[DFT-r2SCAN] Mg₂Rh₃O₈ (C2/m, No. 12): O a-axis RMS displacement at 298 K = 0.086 Å, root-mean-square displacement of oxygen atoms along b at 298 K = 0.075 Å, rms displacement of O along c at 298 K = 0.080 Å
[DFT-r2SCAN] Sr₁₁Ir₄O₂₄ (I4₁/a, No. 88): rms displacement of Sr along c at 298 K = 0.108 Å, rms vibrational amplitude of strontium in a direction perpendicular to c at 298 K = 0.088 Å, rms displacement of Ir along c at 298 K = 0.067 Å, rms vibrational amplitude of iridium in a direction perpendicular to c at 298 K = 0.064 Å, rms displacement of O along c at 298 K = 0.098 Å, rms vibrational amplitude of oxygen in a direction perpendicular to c at 298 K = 0.101 Å
[DFT-r2SCAN] ZrTi3N4 (Cmmm): N a-axis RMS displacement at 298 K = 0.059 Å, root-mean-square displacement of nitrogen atoms along b at 298 K = 0.062 Å, rms displacement of N along c at 298 K = 0.059 Å
[DFT-r2SCAN] triclinic rubidium niobate: Rb a-axis RMS displacement at 298 K = 0.196 Å, root-mean-square displacement of rubidium atoms along b at 298 K = 0.191 Å, rms displacement of Rb along c at 298 K = 0.213 Å, Nb a-axis RMS displacement at 298 K = 0.082 Å, root-mean-square displacement of niobium atoms along b at 298 K = 0.099 Å, rms displacement of Nb along c at 298 K = 0.093 Å
[r2SCAN+rVV10] CsTmZnSe₃ (Cmcm, No. 63): Cs a-axis RMS displacement at 298 K = 0.131 Å, root-mean-square displacement of cesium atoms along b at 298 K = 0.126 Å, rms displacement of Cs along c at 298 K = 0.172 Å, Tm a-axis RMS displacement at 298 K = 0.087 Å, root-mean-square displacement of thulium atoms along b at 298 K = 0.116 Å, rms displacement of Tm along c at 298 K = 0.089 Å
[r2SCAN+rVV10] MnGeSe3 (R-3): rms displacement of Mn along c at 298 K = 0.130 Å, rms vibrational amplitude of manganese in a direction perpendicular to c at 298 K = 0.101 Å, rms displacement of Ge along c at 298 K = 0.131 Å, rms vibrational amplitude of germanium in a direction perpendicular to c at 298 K = 0.097 Å, rms displacement of Se along c at 298 K = 0.130 Å, rms vibrational amplitude of selenium in a direction perpendicular to c at 298 K = 0.108 Å
[DFT-r2SCAN] ZnBeS₂ (R3m, No. 160): rms displacement of Zn along c at 298 K = 0.091 Å, rms vibrational amplitude of zinc in a direction perpendicular to c at 298 K = 0.095 Å, rms displacement of Be along c at 298 K = 0.091 Å, rms vibrational amplitude of beryllium in a direction perpendicular to c at 298 K = 0.097 Å, rms displacement of S along c at 298 K = 0.078 Å, rms vibrational amplitude of sulfur in a direction perpendicular to c at 298 K = 0.082 Å
[r2SCAN+U] BaNi₂Sn₂O₇ (I4/mmm, No. 139): rms displacement of O along c at 298 K = 0.078 Å, rms vibrational amplitude of oxygen in a direction perpendicular to c at 298 K = 0.079 Å
[DFT-r2SCAN] Ta2V2C3 (C2/m): C a-axis RMS displacement at 298 K = 0.058 Å, root-mean-square displacement of carbon atoms along b at 298 K = 0.056 Å, rms displacement of C along c at 298 K = 0.059 Å
[DFT-r2SCAN] SrBi₃CuS₆ (Pmc2₁, No. 26): Sr a-axis RMS displacement at 298 K = 0.091 Å, root-mean-square displacement of strontium atoms along b at 298 K = 0.120 Å, rms displacement of Sr along c at 298 K = 0.112 Å, Bi a-axis RMS displacement at 298 K = 0.111 Å, root-mean-square displacement of bismuth atoms along b at 298 K = 0.138 Å, rms displacement of Bi along c at 298 K = 0.124 Å
[DFT-r2SCAN] ThMn₂Ge₂ (I4/mmm, No. 139): rms displacement of Th along c at 298 K = 0.074 Å, rms vibrational amplitude of thorium in a direction perpendicular to c at 298 K = 0.067 Å, rms displacement of Mn along c at 298 K = 0.079 Å, rms vibrational amplitude of manganese in a direction perpendicular to c at 298 K = 0.080 Å, rms displacement of Ge along c at 298 K = 0.080 Å, rms vibrational amplitude of germanium in a direction perpendicular to c at 298 K = 0.075 Å
[DFT-r2SCAN] Y₃O₃Se (R3̄, No. 148): rms displacement of Y along c at 298 K = 0.070 Å, rms vibrational amplitude of yttrium in a direction perpendicular to c at 298 K = 0.068 Å, rms displacement of O along c at 298 K = 0.077 Å, rms vibrational amplitude of oxygen in a direction perpendicular to c at 298 K = 0.079 Å, rms displacement of Se along c at 298 K = 0.067 Å, rms vibrational amplitude of selenium in a direction perpendicular to c at 298 K = 0.078 Å
[r2SCAN+U] CoAs₂O₄ (P4₂/m, No. 84): rms displacement of Co along c at 298 K = 0.071 Å, rms vibrational amplitude of cobalt in a direction perpendicular to c at 298 K = 0.091 Å, rms displacement of As along c at 298 K = 0.085 Å, rms vibrational amplitude of arsenic in a direction perpendicular to c at 298 K = 0.093 Å, rms displacement of O along c at 298 K = 0.083 Å, rms vibrational amplitude of oxygen in a direction perpendicular to c at 298 K = 0.116 Å
[DFT-r2SCAN] CaAg₂O₄ (I4₁/a, No. 88): rms displacement of Ag along c at 298 K = 0.061 Å, rms vibrational amplitude of silver in a direction perpendicular to c at 298 K = 0.071 Å, rms displacement of Ca along c at 298 K = 0.084 Å, rms vibrational amplitude of calcium in a direction perpendicular to c at 298 K = 0.084 Å, rms displacement of O along c at 298 K = 0.075 Å, rms vibrational amplitude of oxygen in a direction perpendicular to c at 298 K = 0.089 Å
[DFT-r2SCAN] SbBO₄ (I4₁/amd, No. 141): rms displacement of Sb along c at 298 K = 0.045 Å, rms vibrational amplitude of antimony in a direction perpendicular to c at 298 K = 0.048 Å, rms displacement of B along c at 298 K = 0.052 Å, rms vibrational amplitude of boron in a direction perpendicular to c at 298 K = 0.063 Å, rms displacement of O along c at 298 K = 0.054 Å, rms vibrational amplitude of oxygen in a direction perpendicular to c at 298 K = 0.070 Å
[DFT-r2SCAN] Cu₂ZnO₃ (Pmmn, No. 59): Cu a-axis RMS displacement at 298 K = 0.069 Å, root-mean-square displacement of copper atoms along b at 298 K = 0.082 Å, rms displacement of Cu along c at 298 K = 0.104 Å, Zn a-axis RMS displacement at 298 K = 0.078 Å, root-mean-square displacement of zinc atoms along b at 298 K = 0.103 Å, rms displacement of Zn along c at 298 K = 0.101 Å